antipolar Pbca polymorph of ZrO2 containing 12.5% vanadium in its cation sublattice and 6.25% nitrogen in its anion sublattice, stress-free, one quasi-random Zr28V4O60N4 cell / r²SCAN+rVV10 / Bader charge of V (average) 2.17 e / Bader charge of Zr (average) 2.68 e / Bader charge of O (average) -1.32 e / Bader charge of N (average) -1.14 e